With DFT-r2SCAN, we obtain for a Zn atom (neighbours O at 1.92, 1.93, 1.95 and 2.23 Å; nearest metal Ga at 2.93 Å; 3.97 Å from the defect) at an O vacancy (charge +1; the missing O was bonded to 3 Ga; nearest metals Ga at 1.5 Å, Ga at 2.0 Å, Ga at 2.9 Å, Zn at 3.4 Å and Ga at 3.5 Å) in amorphous Ga-Zn oxide (Ga:Zn = 2:1) (remark: not checked against measurements; a learned potential made the glass; the isotropic part lacks core polarization; this form is never the stable one in HSE06) a ⁶⁷Zn isotropic hf coupling of 8.2 MHz, a zinc-67 principal hyperfine parameter A of smallest magnitude of 7.6 MHz, a zinc-67 principal hyperfine parameter A of intermediate magnitude of 8.1 MHz and a ⁶⁷Zn hyperfine principal value (largest in magnitude) of 9.1 MHz.

Calculations on gaseous B(iPr)Cl2 (name: dichloro(isopropyl)borane) with PBE0-D3(BJ)//ωB97X-D3(BJ) (remark: not checked against measurements) yield an EA_adiab of 0.22 eV and a negative-ion vertical detachment energy of 1.28 eV.

With ωB97M-V//ωB97X-D3(BJ), we obtain for the gas-phase dissociative ionization e⁻ + cod → C8H11 (SMILES [CH]1/C=C\CC/C=C\C1) + H⁺ + 2 e⁻ (parent molecule: 1,5-cyclooctadiene) a thermodynamic threshold energy at 0 K of 17.06 eV.

Calculations on C$_2$H$_6$* dissociation to C$_2$H$_5$* + H* on Si-terminated PtSi(011) (cell axes ordered b < a < c) with harmonic transition-state theory on RPBE//rev-vdW-DF2 (remark: the reactant is unbound in this method, so this means little) yield a log₁₀ of the forward rate constant k$_f$ (s⁻¹) at 200 °C of -2.4, a log₁₀ of the forward rate constant k$_f$ (s⁻¹) at 300 °C of -0.1 and a log₁₀ of the forward rate constant k$_f$ (s⁻¹) at 400 °C of 1.6.

With DFT-r2SCAN, we obtain for the $\mathrm{Sn_{Hf}}$–$\mathrm{H_{i}}$ complex in m-HfO$_2$ (charge -1, C1 symmetry, local vibrational mode: the highest of 3) a change in harmonic wavenumber upon deuteration at the defect's H site of -408.4 cm^-1 and a harmonic H/D frequency ratio with the defect's H replaced by D of 1.392.

With r2SCAN+rVV10, we obtain for hydroxylated bixbyite In$_2$O$_3$ (111) slab, 3.4 bridging OH per nm², 1.1 OH per nm² replaced by Cl (periodic surface cell, 1.78 nm² in area) a Q$_{Bader}$ (mean) of added Cl bound to 2 In of -0.69 e and a mean Cl-In bond length for added Cl bonded to 2 In of 2.708 Å.

With RPBE//r2SCAN+rVV10, we obtain for the etch step (*NH)2(*O)Si(OH) + HF(g) → (*NH)2SiF(OH) + *OH (HF breaking the Si-O back bond, with a neighbouring group of the surface as the proton's relay) on amorphous Si$_2$N$_2$O with 1.7 × 10¹⁴ NH$_2$/cm², 3.4 × 10¹⁴ OH/cm² and 3.4 × 10¹⁴ NH/cm² (cleavage of the 1.66 Å bond of the Si initially coordinated by O at 1.62 and 1.66 Å and N at 1.70 and 1.73 Å, cell area 1.18 nm²) (remark: r2SCAN+rVV10 missed its lab check on barriers; a higher saddle may lie on the way; its edge-sharing tetrahedra may be unusually reactive; one patch of a glass that a learned potential made; one site of one small amorphous model; the saddle covers only a later part of the step; the saddle covers only part of the step; the surface is metastable, as it has a lower form) a reverse barrier height of 2.31 eV.

Calculations on the reaction Mo(CO)6 → Mo(CO)5* + CO* at a full inhibitor layer of butylamine (bound by BuNH2 → C4H10N* + ½ H2; 6.1 per nm²), less one molecule per cell, on clean W(110) (1.48 nm² supercell, gas pressure 10 Pa) with transition-state theory on rev-vdW-DF2//r2SCAN+rVV10 (remark: not checked against measurements; from a constrained structure, not a true saddle; the inhibitors move aside, over an unknown barrier; the top may be a constrained point on the way into the layer; with estimated vibrations) yield a log₁₀ of the net reaction rate per surface site (s⁻¹) at 150 °C, side reactions ignored of -35.7, a log₁₀ of the net reaction rate per surface site (s⁻¹) at 250 °C, side reactions ignored of -29.3 and a log₁₀ of the net reaction rate per surface site (s⁻¹) at 350 °C, side reactions ignored of -24.9.